Simulation summary

Calculations on Hf3Hg2N2 (R-3m) with r2SCANh yield a volume of 16 Å³/atom.
Calculations on AgCuHgGeS4 (I-4, tetragonal) with hybrid DFT (HSE06) yield a volume of 22 Å³/atom.
Calculations on MgMo9Zn7Al18Ge (P1) with DFT (r2SCAN) yield a volume of 15 Å³/atom.
With DFT (r2SCAN), we obtain for intermetallic WTc4CoIr2 (Amm2, orthorhombic) a volume of 14 Å³/atom.